At the LDA on r2SCAN+rVV10 geometries level, a shorted metal-ferroelectric-metal structure of Pca2_1 Hf₀.₅Zr₀.₅O₂(001) with N-terminated TiN(111) as top and bottom electrodes (8 cation planes thick, ordered alloy, rock-salt TiN strained to fit the film, abrupt single-domain model, polarization counted from cubic fluorite, with 1 O removed for each outermost cation at its top interface, polarized toward the top interface) (remark: not checked against measurements; an electrode reconstructed; an electrode reconstructed in the reference capacitor) shows an n-type Schottky barrier shift at the top interface with respect to the stoichiometric case of -3.35 eV.